Computed values

CdHgSTe (P3m1)
functional: DFT-r2SCAN
formation energy: -0.41 eV per atom

Co3FePdNi3 (P4mm)
functional: SCAN+rVV10
remark: doubtful: it includes the strain energy of another functional's geometry
formation energy: -0.03 eV per atom

InCdTiCl6 (P312)
functional: optB86b-vdW
remark: doubtful: it includes the strain energy of another functional's geometry
formation energy: -1.41 eV per atom

Sr2CoPt3Si4 (P-4m2)
functional: PET-OMat-S (machine-learned potential)
formation energy: -0.80 eV per atom